Relaxed structures from a DFT study of randomly placed Hf vacancies in Hf2Si (I4/mcm); 6.2 per 100 lattice sites, or 9% of the Hf sites

They can include metastable forms, forms that only their symmetry keeps from distorting, and reference structures, such as a clean host or a free molecule. Many lattices were held, and may come from another functional. Learned potentials proposed many of the starting structures, and made any amorphous part.

A periodic cell (127 Hf and 70 Si atoms), relaxed in PBEsol with the lattice free:
197
Lattice="-12.911 -6.4507 5.1703 -6.4549 12.9065 -5.1621 -3.2205 -9.6782 -12.9098" pbc="T T T"
Si -9.678 3.22 -16.818
Hf -10.737 -1.072 -15.568
Hf -8.664 1.009 -15.583
Hf -11.834 2.168 -15.464
Hf -7.522 -2.145 -15.397
Si -9.751 -3.183 -14.151
Si -9.605 3.145 -14.158
Si -12.799 -0.027 -14.138
Hf -15.054 -1.001 -12.955
Hf -8.793 -0.914 -12.951
Hf -5.427 -8.661 -12.913
Hf -8.664 -7.485 -12.909
Hf -10.675 -5.432 -12.899
Hf -7.511 -4.207 -12.921
Hf -12.137 -2.453 -12.901
Hf -18.299 -2.199 -12.924
Hf -13.925 2.187 -12.907
Hf -11.844 4.246 -12.921
Hf -8.623 5.391 -12.925
Si -9.676 -9.716 -11.63
Si -19.37 -6.486 -11.632
Si -12.916 -6.385 -11.612
Si -6.451 -6.449 -11.617
Si -16.089 -3.155 -11.606
Si -9.757 -3.137 -11.633
Si -12.818 -0.034 -11.624
Si -6.533 0.097 -11.64
Si -9.627 3.184 -11.632
Hf -18.301 -4.273 -10.392
Hf -5.453 -4.23 -10.383
Hf -20.373 -2.223 -10.393
Hf -7.534 -2.137 -10.409
Hf -8.599 -11.886 -10.259
Hf -11.871 -10.702 -10.343
Hf -7.433 -8.687 -10.316
Hf -13.913 -8.648 -10.326
Hf -4.213 -7.486 -10.317
Hf -17.172 -7.431 -10.298
Hf -10.678 -7.449 -10.321
Hf -15.111 -5.37 -10.322
Hf -8.645 -5.373 -10.311
Hf -15.168 0.924 -10.339
Hf -11.885 2.201 -10.304
Hf -13.908 4.232 -10.312
Hf -7.462 4.264 -10.271
Hf -10.66 5.423 -10.322
Hf -8.599 7.446 -10.346
Hf -11.863 -4.229 -10.236
Hf -13.904 -2.193 -10.233
Hf -10.595 -0.882 -10.234
Si -12.912 -12.908 -9.051
Si -19.271 -0.077 -9.056
Si -9.64 3.107 -9.114
Si -16.126 3.205 -9.062
Si -6.362 6.438 -9.061
Si -16.138 -9.658 -9.024
Si -9.665 -9.663 -9.039
Si -19.412 -6.368 -8.985
Si -12.915 -6.439 -9.011
Si -6.444 -6.425 -9.035
Si -9.665 -3.172 -9.004
Si -16.204 -3.134 -9.026
Si -12.895 0.003 -9.047
Si -6.532 -0.019 -9.037
Hf -10.675 -11.882 -7.823
Hf -13.914 -10.692 -7.751
Hf -11.889 -8.662 -7.753
Hf -4.208 -5.468 -7.769
Hf -18.514 -2.4 -7.756
Hf -17.135 1.034 -7.764
Hf -4.244 1.069 -7.752
Hf -13.967 2.151 -7.826
Hf -11.837 4.252 -7.831
Hf -8.622 5.409 -7.836
Hf -10.69 7.469 -7.812
Hf -7.468 8.626 -7.752
Hf -15.098 -13.925 -7.748
Hf -17.145 -11.888 -7.741
Hf -18.373 -8.613 -7.712
Hf -8.648 -7.455 -7.748
Hf -15.133 -7.446 -7.726
Hf -17.166 -5.405 -7.726
Hf -10.68 -5.42 -7.738
Hf -13.953 -4.202 -7.732
Hf -7.355 -4.116 -7.75
Hf -11.881 -2.162 -7.708
Hf -15.067 -1.022 -7.739
Hf -8.706 -0.985 -7.654
Hf -7.47 2.178 -7.734
Hf -5.427 4.248 -7.742
Hf -10.787 1.089 -7.615
Si -12.854 -12.922 -6.451
Si -9.668 -9.697 -6.45
Si -6.44 -6.431 -6.475
Si -3.252 -3.234 -6.483
Si -19.261 -0.07 -6.456
Si -6.448 -0.034 -6.454
Si -16.138 -9.668 -6.445
Si -12.909 -6.441 -6.444
Si -9.666 -3.219 -6.442
Si -16.199 -3.13 -6.42
Si -12.944 0.073 -6.379
Si -16.054 3.194 -6.411
Si -9.709 3.264 -6.425
Si -12.839 6.44 -6.434
Si -6.425 6.432 -6.439
Si -9.713 9.638 -6.445
Hf -15.079 -11.903 -5.164
Hf -11.891 -10.7 -5.157
Hf -10.68 -7.474 -5.152
Hf -8.644 -5.425 -5.165
Hf -13.931 -2.175 -5.167
Hf -4.255 -1.029 -5.192
Hf -15.324 0.822 -5.214
Hf -8.667 1.038 -5.155
Hf -18.305 2.195 -5.167
Hf -5.451 2.205 -5.178
Hf -7.525 4.22 -5.172
Hf -8.735 7.363 -5.186
Hf -5.442 8.639 -5.178
Hf -12.052 8.78 -5.174
Hf -7.489 10.673 -5.162
Hf -13.932 -8.665 -5.15
Hf -17.219 -7.461 -5.141
Hf -15.146 -5.406 -5.141
Hf -5.428 -4.261 -5.121
Hf -18.299 -4.25 -5.076
Hf -11.9 -4.226 -5.137
Hf -7.491 -2.195 -5.09
Hf -10.732 -1.035 -5.109
Si -16.18 -9.672 -3.858
Si -12.895 -6.452 -3.864
Si -6.444 -6.46 -3.899
Si -16.123 -3.154 -3.856
Si -3.205 -3.245 -3.899
Si -6.464 0.026 -3.866
Si -16.075 3.164 -3.885
Si -9.749 3.251 -3.898
Si -3.247 3.277 -3.893
Si -12.846 6.433 -3.921
Si -6.444 6.442 -3.912
Si -9.712 9.648 -3.93
Si -9.682 -3.234 -3.849
Si -13.03 0.042 -3.844
Hf -5.414 -2.199 -2.667
Hf -13.925 -10.727 -2.593
Hf -11.873 -8.681 -2.574
Hf -15.101 -7.462 -2.58
Hf -10.664 -5.458 -2.562
Hf -7.455 -4.268 -2.63
Hf -13.926 -4.242 -2.577
Hf -11.869 -2.194 -2.562
Hf -8.689 -0.996 -2.569
Hf -2.213 -1.03 -2.601
Hf -17.094 0.969 -2.564
Hf -4.244 1.018 -2.595
Hf -10.776 1.059 -2.58
Hf -7.469 2.242 -2.579
Hf -18.331 4.214 -2.592
Hf -5.432 4.285 -2.584
Hf -15.054 5.392 -2.606
Hf -8.625 5.411 -2.601
Hf -10.734 7.543 -2.592
Hf -8.611 -7.512 -2.55
Hf -13.931 2.219 -2.481
Hf -13.898 8.648 -2.513
Hf -11.767 4.38 -2.434
Si -12.901 -6.451 -1.283
Si -16.135 -3.174 -1.276
Si -9.621 -3.212 -1.261
Si -12.995 -0.002 -1.27
Si -6.472 -0.032 -1.278
Si -16.145 3.174 -1.28
Si -3.238 3.23 -1.281
Si -9.675 3.265 -1.233
Si -12.871 6.464 -1.236
Hf -13.913 -8.682 -0.01
Hf -10.706 -7.497 0.009
Hf -8.633 -5.458 0.005
Hf -15.138 -5.416 -0.002
Hf -11.87 -4.229 0.005
Hf -13.924 -2.2 0.025
Hf -10.741 -0.985 0.001
Hf -4.221 -1.017 -0.003
Hf -8.679 1.069 0.01
Hf -11.905 2.197 0.003
Hf -13.964 4.247 -0.007
Hf -17.128 5.434 -0.002
Hf -15.214 0.945 0.068
Si -12.91 -6.454 1.289
Si -9.632 -3.216 1.269
Si -12.947 0.023 1.311
Hf -10.661 -5.461 2.563
Hf -13.927 -4.224 2.57
Hf -11.888 -2.199 2.57
Hf -15.13 -0.999 2.641
Si -12.904 -6.456 3.861

A periodic cell (127 Hf and 70 Si atoms), relaxed in PBEsol with the lattice free:
197
Lattice="-12.9066 6.4661 -0.0078 3.2268 9.6841 12.8997 3.2138 9.6887 -12.8999" pbc="T T T"
Si 3.218 9.737 -11.624
Hf -7.498 17.236 -10.383
Hf 0.991 8.667 -10.346
Hf -1.027 10.725 -10.328
Hf -4.244 11.92 -10.324
Hf 2.205 11.93 -10.276
Hf -8.703 13.93 -10.349
Hf -2.2 13.967 -10.334
Hf -5.46 15.167 -10.341
Si -3.249 9.697 -9.049
Si 3.215 9.69 -9.047
Si -6.466 12.923 -9.046
Si -0.008 12.945 -9.031
Si -3.234 16.212 -9.044
Hf 2.194 7.472 -7.774
Hf -1.048 8.66 -7.767
Hf 0.994 10.708 -7.751
Hf -2.225 11.921 -7.759
Hf -4.256 13.97 -7.765
Hf -7.485 15.136 -7.767
Hf -1.019 15.186 -7.752
Hf -5.463 17.162 -7.767
Hf -8.664 18.376 -7.773
Hf -5.477 10.694 -7.731
Hf -8.686 11.885 -7.741
Hf 2.211 13.951 -7.741
Si -0.042 6.457 -6.495
Si -3.23 9.684 -6.461
Si 3.207 9.677 -6.471
Si -6.461 12.923 -6.464
Si -0.012 12.948 -6.467
Si -3.24 16.193 -6.477
Si -6.436 19.377 -6.46
Hf -2.276 7.425 -5.228
Hf 0.995 8.616 -5.246
Hf -1.036 10.709 -5.238
Hf -10.764 11.858 -5.237
Hf -8.703 13.929 -5.227
Hf -2.228 13.947 -5.177
Hf -5.453 15.131 -5.172
Hf 0.989 15.16 -5.153
Hf -7.504 17.151 -5.158
Hf -1.052 17.203 -5.165
Hf -5.394 8.678 -5.116
Hf -7.496 10.743 -5.131
Hf -4.257 11.893 -5.132
Hf 2.163 11.863 -5.134
Hf 4.206 13.92 -5.118
Hf -4.258 18.358 -5.105
Si -0.081 6.497 -3.873
Si -9.643 9.641 -3.909
Si -3.146 9.629 -3.858
Si -6.521 12.918 -3.867
Si -0.011 12.894 -3.884
Si -3.246 16.148 -3.872
Si 3.213 16.189 -3.879
Si -6.48 19.363 -3.866
Si 3.103 9.632 -3.845
Hf 1.003 4.247 -2.695
Hf 2.305 7.243 -2.657
Hf 2.169 13.98 -2.66
Hf -8.671 18.29 -2.666
Hf -7.435 8.655 -2.614
Hf -0.736 8.901 -2.611
Hf -2.183 11.898 -2.639
Hf -4.291 13.939 -2.643
Hf -7.538 15.133 -2.588
Hf -1.038 15.099 -2.581
Hf -5.486 17.149 -2.581
Hf 1.005 17.157 -2.578
Hf -2.232 18.354 -2.571
Hf -4.276 20.394 -2.584
Hf -7.494 21.573 -2.572
Hf -4.118 7.417 -2.536
Hf -5.342 10.716 -2.541
Hf -10.774 7.604 -2.448
Si -0.118 6.39 -1.395
Si -3.154 3.307 -1.305
Si -6.396 6.463 -1.314
Si 3.118 9.595 -1.313
Si -3.12 9.668 -1.331
Si -9.689 9.828 -1.313
Si -6.511 12.895 -1.316
Si 0.005 12.888 -1.295
Si -3.249 16.105 -1.281
Si 3.225 16.093 -1.266
Si -6.545 19.371 -1.271
Si -0.022 19.378 -1.274
Si -3.229 22.616 -1.29
Hf -0.845 4.096 -0.02
Hf -7.452 4.273 -0.007
Hf -10.681 5.442 0.002
Hf -4.195 5.475 0.025
Hf -8.624 7.542 -0.05
Hf 1.041 8.442 -0.044
Hf -5.389 8.65 -0.038
Hf -7.491 10.707 -0.015
Hf -0.976 10.683 -0.006
Hf -2.317 13.794 -0.008
Hf -5.485 15.124 -0.016
Hf 0.974 15.103 -0.017
Hf -7.557 17.12 -0.013
Hf -1.048 17.154 -0.004
Hf 5.434 17.197 0.001
Hf -4.296 18.335 -0.001
Hf 2.196 18.324 -0.003
Hf -2.246 20.384 0.002
Hf 4.21 20.395 -0.021
Hf -5.438 21.588 -0.003
Hf 1.037 21.614 -0.008
Hf -2.099 7.554 0.058
Hf -8.715 13.866 0.057
Si -9.736 9.782 1.21
Si -3.176 3.254 1.264
Si 0.022 6.43 1.336
Si -6.433 6.486 1.278
Si -3.158 9.726 1.273
Si 3.114 9.676 1.284
Si -6.45 12.936 1.271
Si -0.001 12.898 1.271
Si -3.252 16.108 1.271
Si 3.217 16.081 1.258
Si -6.54 19.368 1.256
Si -0.016 19.382 1.281
Si -3.232 22.607 1.291
Hf -7.454 8.732 2.482
Hf -5.337 10.778 2.463
Hf -2.184 5.453 2.564
Hf -4.225 7.53 2.577
Hf -0.854 8.808 2.596
Hf -2.172 11.914 2.629
Hf -4.252 13.939 2.647
Hf 2.167 13.947 2.65
Hf -7.528 15.121 2.585
Hf -1.049 15.091 2.589
Hf 0.982 17.139 2.557
Hf -5.48 17.15 2.593
Hf -2.245 18.354 2.578
Hf -4.281 20.382 2.572
Hf -7.508 21.559 2.55
Hf 1.046 4.286 2.68
Hf 2.243 7.442 2.661
Hf -8.572 11.844 2.668
Hf -8.661 18.318 2.654
Si -0.015 6.496 3.886
Si -9.627 9.696 3.913
Si -3.217 9.704 3.878
Si 3.145 9.692 3.851
Si -6.467 12.889 3.919
Si -0.005 12.872 3.867
Si 3.208 16.148 3.85
Si -3.243 16.15 3.868
Si -6.474 19.364 3.87
Hf -5.548 8.825 5.137
Hf 4.186 13.892 5.125
Hf -5.438 15.105 5.118
Hf 0.997 15.128 5.093
Hf -7.509 17.14 5.104
Hf -1.039 17.185 5.116
Hf -2.185 7.539 5.175
Hf 1.04 8.634 5.193
Hf -1.084 10.749 5.197
Hf 2.141 11.843 5.186
Hf -10.704 11.92 5.165
Hf -4.224 11.929 5.154
Hf -8.659 13.994 5.195
Hf -2.211 13.968 5.187
Hf -4.281 18.336 5.18
Si -6.471 19.32 6.446
Si -0.006 6.495 6.497
Si -3.246 9.696 6.463
Si 3.212 9.698 6.525
Si -6.467 12.926 6.471
Si -0.025 12.947 6.477
Si -3.237 16.163 6.503
Hf -8.632 11.883 7.744
Hf 2.14 13.989 7.747
Hf 2.253 7.45 7.774
Hf -0.911 8.814 7.76
Hf -5.415 10.733 7.805
Hf -2.23 11.894 7.758
Hf -4.27 13.967 7.764
Hf -7.356 15.27 7.775
Hf -8.709 18.407 7.777
Si -3.216 9.687 9.045
Si 0.055 12.71 8.951
Si -9.653 16.14 9.018
Si -3.159 16.139 9.023
Si -6.456 12.963 9.052
Hf 2.187 11.836 10.246
Hf -4.23 11.922 10.328
Hf -8.662 13.949 10.333
Hf -2.162 13.945 10.306
Hf 1.028 8.659 10.383
Hf -1.033 10.721 10.399
Hf -5.421 15.16 10.386
Si 3.239 9.722 11.665
